Computed values

Compound; Symmetry; Case; Method; Remark; Magnetic moment [μB per atom]
MoCuNi₂; I4/mmm, No. 139; in the MoPtNi₂ lattice; WC; -; 0.00
Mn₄HgSeTe₄; I-4, No. 82; -; r²SCAN; not the ground state; 2.00
Lu₃MoO₆; R-3, No. 148; in the Y₃MoO₆ lattice; GGA-PBEsol; -; 0.30
TiCrSe2; P-31m; -; HSE; doubtful; 0.63
Gd₄O₄SeS; C2/m, No. 12; -; HSE; -; 2.80
GdAuSTe; R-3m, No. 166; -; HSE06+D3(BJ); -; 1.75
SrMn₂NAs; Cmcm, No. 63; in the CaMn₂NAs lattice; SOGGA; -; 0.00
Mo₂InGaO₈; Imm2, No. 44; -; LDA; -; 0.12